| Compound | Symmetry | Functional | Remark | Heat of formation [eV per atom] |
|---|---|---|---|---|
| calcium silver sulfide (CaAg2S2) | P-3m1 | TM | doubtful: it includes the strain energy of another functional's geometry | -0.90 |
| Rh2Cu5 intermetallic | C2/c | WC | doubtful: it includes the strain energy of another functional's geometry | 0.07 |